DFT results

[DD-r2SCAN] β-Ga2O3, beryllium–sulfur complex (Be(Ga)–S(O)), most favourable atomic arrangement for each defect charge (remark: not checked against measurements): relaxation volume at charge -1, Fermi level at the top of the valence band = 3.1 Å³, relaxation volume in charge state -1 with the Fermi level at the conduction band minimum = -4.1 Å³, dE_f/dε_∥ ((001) biaxial strain, tension positive, charge state -1, E_F = E_VBM) = 48 meV/%, linear coefficient of E_f(ε) for uniaxial stress in the [100] direction, ε > 0 in tension, charge state -1, ε_F at the VBM = 35 meV/%
[DD-r2SCAN] diamond-cubic Ge (#227), mercury substitutional, most favourable atomic arrangement for each defect charge: relaxation volume at charge -2, Fermi level at the top of the valence band = 12.1 Å³, relaxation volume in charge state -2 with the Fermi level at the conduction band minimum = -3.3 Å³, dE_f/dε_∥ ((001) biaxial strain, tension positive, charge state -2, E_F = E_VBM) = -73 meV/%, linear coefficient of E_f(ε) for uniaxial stress in the [110] direction, ε > 0 in tension, charge state -2, ε_F at the VBM = -36 meV/%